Formula  Symmetry  System  Method  Remark  Result
alpha-quartz SiO2  P3221  Be on Si's site  hybrid DFT (HSE06)  this charge state isn't settled  beryllium displacement from the lattice site in the +2 charge state 0.93 Å
the gas-phase abstraction Al(CH3CH(CH3)O)(CH3)2 + Br → Al(CH3CH(CH3)O)(CH2)(CH3) + HBr  -  -  PW6B95-D3(BJ)//ωB97X-D3(BJ)  -  enthalpy of reaction at 298 K 51.0 kJ/mol
C  Fd-3m, #227  Nb<sub>C</sub>, charge -1, spin 1, about Td symmetry, nucleus: C with 3 C at 1.49 Å and 1 Nb at 1.90 Å, 1.9 Å from the atom with the most spin, mean of 4 alike  r2SCAN on HSE06 geometries  in a test radical the isotropic part was over 25% off the all-electron value  ¹³C Fermi contact term a -9.89 MHz; anisotropic ¹³C HFC A<sub>aniso</sub> (A∥ = A<sub>iso</sub> + 2A_aniso) 0.54 MHz
amorphous oxide with a metal composition of In:Ga:Zn = 2:3:1  -  In atom (neighbours O at 2.02, 2.04, 2.07, 2.18 and 2.40 Å; nearest metal Ga at 2.90 Å; 2.54 Å from the defect) at an O vacancy (charge +2; the missing O was bonded to 1 In and 2 Ga; nearest metals Ga at 2.4 Å, In at 2.5 Å, Ga at 3.4 Å, In at 3.4 Å and Ga at 3.4 Å)  LAK on r2SCAN geometries  such values missed their lab check, which had only other elements; a learned potential made the glass; includes a lasting rearrangement of the glass  QCC C_Q for In-115 303 MHz; quadrupole asymmetry parameter η 0.52
monoclinic ZrO2  P21/c  F on O's site next to N on O's site, charge -1, spin 1/2, on the O site with 4 Zr at a mean 2.21 Å and the O site with 3 Zr at a mean 2.09 Å, about C1 symmetry, nucleus: Zr with 7 O at 2.05 to 2.30 Å, 3.3 Å from the atom with the most spin  PBEsol on HSE06 geometries  hardly checked against measurements for such a metal; the orbital term is left out, and may be large; the isotropic part lacks core polarization  ⁹¹Zr anisotropic hyperfine coupling constant b (A∥ = a + 2b) -2.17 MHz
amorphous oxide with a metal composition of In:Ga:Zn = 1:4:1  -  Ga atom (bonded to 5 O; 3.82 Å from the defect) at an O vacancy holding one H (charge +1; as H on metal; the missing O was bonded to 1 In and 3 Ga; nearest metals Ga at 1.9 Å, Ga at 2.1 Å, Ga at 2.5 Å, In at 2.5 Å and Ga at 3.2 Å)  LAK on r2SCAN geometries  such values missed their lab check; a learned potential made the glass  C_Q(⁷¹Ga) 28.4 MHz
bixbyite In<sub>2</sub>O<sub>3</sub>  Ia-3, #206  V<sub>O</sub>-Hf<sub>In</sub>, In site with 6 O ligands, mean bond length 2.19 Å, net spin moment 0 μB when the charge is +3 and 1 μB when it is +2  DD-r2SCAN  the pair isn't bound at some charges; the host also self-traps holes; such barriers missed their lab check, and real ones can be far lower  classical hole capture barrier at charge +2 from the configuration coordinate diagram 1.00 eV
Ga<sub>2</sub>O<sub>3</sub> in the amorphous state  -  Ga atom (bonded to 5 O; 3.57 Å from the defect) at interstitial H (charge +1; as a hydroxyl; nearest metals Ga at 2.4 Å, Ga at 2.4 Å, Ga at 2.6 Å, Ga at 2.7 Å and Ga at 3.4 Å)  HSE06 on r2SCAN geometries  such values missed their lab check; a learned potential made the glass; the sign means little, as η is near 1  C_Q(⁷¹Ga) 9.0 MHz
a-In-Ga-O (cation ratio In:Ga = 3:1)  -  O atom (neighbours Ga at 1.87 Å (which has 5 O), In at 2.17 Å (5 O), In at 2.21 Å (6 O), In at 2.30 Å (5 O); 2.55 Å from the defect) at an O vacancy holding two H (charge 0; as two H on metals; the missing O was bonded to 3 In and 1 Ga; nearest metals In at 2.1 Å, Ga at 2.2 Å, In at 2.3 Å, In at 2.4 Å and In at 3.3 Å)  DFT (r2SCAN)  not checked against measurements; a learned potential made the glass; with the core hole its sign may differ  initial-state chemical shift of the O 1s binding energy from its mean in the defect-free film -0.21 eV; O 1s binding energy shift without final-state effects, relative to the same atom in the absence of the defect 0.38 eV
monoclinic HfO<sub>2</sub>  -  Ti<sub>Hf</sub>-S<sub>O</sub>, charge +1, spin 1/2, on the O site with 3 Hf at a mean 2.08 Å, about C1 symmetry, nucleus: Hf with 6 O at 2.03 to 2.21 Å and 1 S at 2.87 Å, 2.87 Å from the atom with the most spin  DD-PBE0 on HSE06 geometries  this charge is never the stable one  net spin within the atom's Voronoi cell 0.036 electrons
P42/nmc tetragonal ZrO<sub>2</sub> containing 3.12% strontium and 6.25% niobium on the metal sites  -  0 GPa, Zr<sub>29</sub>Nb<sub>2</sub>SrO<sub>64</sub> quasirandom supercell, single configuration  DFT-LDA  not checked against measurements  shortest pseudocubic lattice parameter 5.049 Å; intermediate pseudocubic lattice constant 5.050 Å; largest pseudocubic lattice parameter 5.112 Å
clean AlN(10-10) surface  -  C atom (in C6H14N; bonded to 3 H and C; C-C 1.54 Å; one of 2 alike) of the adsorbed product of the step SiH3(NiPr2) → SiH3* + NiPr2*, adsorbed at a surface density of 1.08 × 10¹⁴ per cm²  r2SCAN ΔSCF on r2SCAN+rVV10 geometries  not checked against measurements; the product may have lower forms  C 1s binding energy shift relative to C bonded to 3 H and C in gas-phase SiH<sub>3</sub>(NiPr<sub>2</sub>) -0.49 eV; C 1s chemical shift in the initial-state approximation, referenced to carbon bonded to 3 H and one C in the free SiH<sub>3</sub>(NiPr<sub>2</sub>) molecule 0.60 eV; C 1s final-state shift vs. C with 3 H and one C as nearest neighbors in SiH<sub>3</sub>(NiPr<sub>2</sub>) vapor -1.09 eV
reaction of Si(OH)<sub>3</sub>-Si(OH)<sub>3</sub> with H2O in water breaking the Si-Si bond (Si cluster model)  -  neat H₂O, associative path, 3 added explicit H₂O  ωB97M-V/SMD//B3LYP-D4  this method missed its lab check; in ωB97M-V/SMD it lies below a neighboring minimum, so is no barrier from that side  ΔG<sub>TS1</sub> vs. isolated reactants (Si–O bond making plus 2 H transfers, T = 25 °C) 82.9 kJ/mol
(Ge)(O)(Si)Si dangling-bond center, with the DB on the central Si, near the SiO<sub>2</sub>/Si<sub>0.5</sub>Ge<sub>0.5</sub>(001) interface (Si<sub>0.5</sub>Ge<sub>0.5</sub> coherently strained to Si)  -  0.7 Å into the Si0.5Ge0.5 from interface 2, total charge 0, reaction: Si-H + HF → Si-F + H2  HISS  one path at one site in one model; the products have a lower arrangement; not checked against measurements  energy of the reaction end point, taking the isolated charge-neutral passivated site plus HF(g) as zero -0.17 eV
H interstitial in amorphous In-Zn-O (In:Zn = 5:1)  -  174-atom supercell, sample 5  HSE06 + transition-state theory with r2SCAN prefactors  a learned potential made the glass; the activation energy is too high, to judge by measurements  log D<sub>0</sub> (base 10, D<sub>0</sub> in cm²/s) from the Arrhenius relation D = D<sub>0</sub> exp(-E<sub>a</sub>/kT), q = +1, 100 to 400 °C -0.3
ZnInGaO4  R3m  Pb on Zn's site, ordered model, charge +2, no free-carrier scattering, 1e20 defects/cm³, averaged over directions  PBEsol (partly with r2SCAN force constants) + T-matrix and Boltzmann transport  the same calculation in r2SCAN missed its lab check on dopants that give free carriers; the defect's scattering is probably a little low; the real, disordered material conducts heat much less well  κ<sub>lat</sub> at 300 K with boundary scattering (L = 20 nm) 4.45 W/m·K; κ<sub>lat</sub> at 300 K with boundary scattering (L = 100 nm) 6.89 W/m·K; κ<sub>lat</sub> at 300 K with boundary scattering (L = 1000 nm) 10.7 W/m·K
Si(100)-(2×1), with one H on each dimer atom  -  Sb atom (in C4H12N2Sb; bonded to 2 N, and to Si of the surface) of the adsorbed product of the step Si-H* + Sb(NMe2)3 → Si-Sb(NMe2)2* + HNMe2, coverage 0.85 per nm²  HSE06 ΔSCF on r2SCAN+rVV10 geometries  its lab check passed, but had no case like this; its calibration, in a metal, may not carry over; the product may have lower forms; less sure, as electrons probably drifted into a level that the hole pulls down  Sb 3d5/2 core-level binding energy (CLBE, from the surface's pre-adsorption vacuum level, aligned to one measured peak) 533.35 eV
polar orthorhombic (Pca21) HfO2 with Sc on 6.25% of the cation sites and P on 6.25% of the cation sites  -  stress-free, one quasi-random Hf28Sc2P2O64 cell, uniform polarization reversal through the tetragonal structure  DFT (PBEsol)  not checked against measurements; the tetragonal structure is distorted  ΔE<sub>sw</sub> (switching barrier) 24.3 meV per formula unit; E<sub>reversed</sub> − E<sub>initial</sub> (dopants fixed in place) 18.7 meV per formula unit; switched charge density along c divided by two (P<sub>s</sub>) 41.0 μC cm⁻²
hexagonal La<sub>2</sub>O<sub>3</sub>  -  Zn<sub>La</sub>, charge +1, spin 1, about Cs symmetry, nucleus: La with 7 O at 2.34 to 2.77 Å, 2.76 Å from the atom with the most spin  hybrid DFT (HSE06)  a lower, rearranged state exists; the isotropic part lacks core polarization  smallest-magnitude principal value of the ¹³⁹La hyperfine tensor -9.21 MHz; ¹³⁹La A-tensor principal component (intermediate in magnitude) -11.4 MHz; ¹³⁹La A-tensor principal component (largest in magnitude) -12.1 MHz
clean Ge(100)-p(2×2) with buckled dimers  -  N atom (in C2H6N; bonded to 2 C, and to Ge of the surface) of the adsorbed product of the step ZrCp(NMe2)3 → Zr(C5H5)(NMe2)2* + NMe2*, adsorbed at a surface density of 0.78 × 10¹⁴ per cm²  r2SCAN+rVV10  the product may have lower forms  bonded N–C distance 1.45 Å; adsorbate–substrate bond distance d(N–Ge) 1.88 Å; height above the topmost non-hydrogen atom of the adsorbate-free surface 1.3 Å
Co(C<sub>3</sub>H<sub>3</sub>O<sub>4</sub>)(H<sub>2</sub>O)<sub>5</sub>²⁺ (aq)  -  octahedral, singlet, ligand bound by 1 carboxyl O, protonated at carboxyl O; ligand, in any protonation state: malonate  B3LYP-D4/C-PCM with no outer waters  -  Co–O(carboxyl) bond length 1.872 Å; shortest Co–O(water) distance 1.904 Å; largest Co–O<sub>w</sub> bond distance 1.946 Å
W(CH<sub>3</sub>)<sub>6</sub>* → W(CH<sub>2</sub>)(CH<sub>3</sub>)<sub>5</sub>* + H* on tetragonal WSi<sub>2</sub>(112), Si-terminated, 4.8 CH<sub>3</sub> nm⁻² precoverage  -  in-plane cell area 1.24 nm²  r2SCAN+rVV10//rev-vdW-DF2  the same calculation in rev-vdW-DF2 missed its lab check on clean surfaces' barriers; a lower path, on which other bonds change too, may exist; the clean surface's value is doubtful  transition-state destabilization relative to the clean surface, both energies referenced to the gas (positive = less stable) 1.93 eV
a free-standing (111) film of 6 cation layers cut from monoclinic (P21/c) ZrO2  -  bare, doped with 1 Sr for Zr and 1 O vacancy per 49 Å² cell, dopants in the outermost cation layer  one-shot HSE06 on r2SCAN+rVV10 orbitals and geometries  not checked against measurements  E<sub>sol</sub> (from rock-salt SrO, releasing m-ZrO<sub>2</sub>) -0.696 eV per Sr
nitrogen dangling bond with three Ga neighbours plus an added F atom, near the interface of an Al<sub>2</sub>SiO<sub>5</sub> on GaN(0001) stack  -  depth 1.2 Å in the GaN, N-polar (000-1) face against Al<sub>2</sub>SiO<sub>5</sub>, interface 2  hybrid DFT (HSE06)  one site in one model; a metastable level; a lower structure may be missing; the carrier is trapped on other atoms nearby; this method missed its lab check  (+1/0) charge transition level above the VBM of GaN 0.67 eV